With r2SCAN, we obtain for YCoGa2 (Pnma, no. 62) an energy of formation of -0.49 eV/atom.

Calculations on antiperovskite Mn3PdN (Pm-3m, no. 221) with r2SCAN yield a permittivity at 633 nm (ε1) of 3.9 and a permittivity at 633 nm (ε2) of 16.

Calculations on Ag2Mo2O7 (P-1) with r2SCAN yield a hydrostatic bulk modulus of 51.0 GPa.

With r2SCAN, we obtain for sulfohalite (Na6(SO4)2ClF) a field gradient Vzz (Na) of -0.166 ×10²¹ V/m², a field gradient's asymmetry (Na) of 0.00, a quadrupole coupling size (Na) of 0.418 MHz, a highest NQR line (Na) of 0.209 MHz, a field gradient Vzz (S) of 0.00 ×10²¹ V/m² and a field gradient Vzz (Cl) of 0.00 ×10²¹ V/m².